Calculated properties

With HSE, we obtain for the Sr-Nb pair (SrZr–NbZr) in monoclinic zirconia in P21/c (charge 0, spin 1/2, about C1 symmetry, nucleus: Zr with 7 O at 1.98 to 2.49 Å, 2.1 Å from the atom with the most spin) (remark: this charge is never the stable one; the isotropic part is numerically unsure by about 3 MHz; the isotropic part lacks core polarization) a smallest-magnitude principal value of the ⁹¹Zr hyperfine tensor of 13.4 MHz, an A(⁹¹Zr) principal value (middle in magnitude) of 15.5 MHz and a ⁹¹Zr hyperfine interaction tensor eigenvalue of greatest magnitude of 16.8 MHz.